solid C6H17BClN (SMILES CC[N+]([BH2-]Cl)(CC)CC), molecular crystal, space group P21, 2 formula units per primitive cell
functional: r2SCAN+rVV10//rev-vdW-DF2
remark: the same calculation in rev-vdW-DF2 missed its lab check on differences between like compounds
energy of sublimation in the static-lattice approximation: 105.4 kJ mol⁻¹
heat of sublimation at 298 K: 100.3 kJ mol⁻¹

the sublimation 1/2 Fe2(iPr-amd)4(s) → FeC16H34N4(g), molecular crystal, space group C2/c, 2 formula units per primitive cell
functional: r2SCAN-D4//rev-vdW-DF2
remark: the same calculation in rev-vdW-DF2 missed its lab check on differences between like compounds
energy of sublimation in the static-lattice approximation: 138.3 kJ mol⁻¹
Δ$_{sub}$H at 298 K (approximated by static Δ$_{sub}$E − 2RT): 133.3 kJ mol⁻¹

solid Cr(C8H13O3)3 (C8H13O3 has SMILES CC([O-])=CC(=O)OC(C)(C)C), molecular crystal, space group P21/c, 4 formula units per primitive cell, hypothetical packing copied from the Fe analogue
functional: rev-vdW-DF2
remark: this method missed its lab check on differences between like compounds; this functional's sublimation energies depend on the pseudopotentials
energy of sublimation in the static-lattice approximation: 161.9 kJ mol⁻¹
Δ$_{sub}$H at 298 K (approximated by static Δ$_{sub}$E − 2RT): 156.9 kJ mol⁻¹
ΔE (crystal → unrelaxed gas-phase molecules): 174.2 kJ mol⁻¹
monomer relaxation energy E(optimized) − E(crystal geometry): -12.3 kJ mol⁻¹

solid C12H37B2N5Si2 (SMILES CN(C)B(N[Si](C)(C)C)N(B(N(C)C)N(C)C)[Si](C)(C)C), molecular crystal, space group P21/c, 4 formula units per primitive cell
functional: rev-vdW-DF2
remark: this method missed its lab check on differences between like compounds; this functional's sublimation energies depend on the pseudopotentials
energy of sublimation in the static-lattice approximation: 119.6 kJ mol⁻¹
heat of sublimation at 298 K: 115.7 kJ mol⁻¹
ΔE (crystal → unrelaxed gas-phase molecules): 124.8 kJ mol⁻¹
monomer relaxation energy E(optimized) − E(crystal geometry): -5.2 kJ mol⁻¹